Simulation summary

| Crystal | Space group | System | Method | Remark | Result |
|---|---|---|---|---|---|
| C dangling bond back-bonded to three Si atoms near the interface of SiO2 on the polar faces of 4H-SiC (model 4) | - | 0.7 Å into the 4H-SiC from interface 2, the C face, (000-1), of 4H-SiC against SiO2, total charge 0, reaction: C• + H2 → C-H + H | HSE06 | one path at one site in one model; this method missed its lab check | energy of the initial state relative to the neutral dangling bond alone and H2 in the gas 0.08 eV; energy of the transition state relative to the neutral dangling bond alone and H2 in the gas 0.48 eV; energy of the final state relative to the neutral dangling bond alone and H2 in the gas 0.14 eV; reaction energy from separated reactants to separated products 0.08 eV |
| bare tetragonal SrTiO3(001), TiO2-ended | - | ordered monolayer of the phosphonic acid C10H6F17O3P (R-PO(OH)2 → RPO3H* + H*, R = 1H,1H,2H,2H-perfluorodecyl, H* on a surface anion) | rev-vdW-DF2 | not checked against measurements; a small difference, which magnifies errors | reaction energy per added molecule (on going from 1.65 to 2.20 per nm², negative if favourable) -3.1 eV; reaction energy per added molecule (on going from 2.20 to 3.30 per nm², negative if favourable) -3.9 eV |
| monoclinic ZrO2 | P21/c | Nb on Zr's site, charge -1, spin 1, about C1 symmetry, nucleus: Zr with 7 O at 2.07 to 2.26 Å, 3.43 Å from the atom with the most spin | PBEsol on HSE06 geometries | not checked against measurements | quadrupole coupling eQVzz/h of ⁹¹Zr -20.8 MHz |
| zinc-blende gallium(III) phosphide | - | (v_P–Te_P) defect complex, charge +1, spin 1/2, about C1 symmetry, nucleus: P with 4 Ga at 2.35 to 2.36 Å, 5.91 Å from the atom with the most spin | r2SCAN on HSE06 geometries | this charge is never the stable one | net spin on the atom (in its Voronoi cell) 0.035 electrons |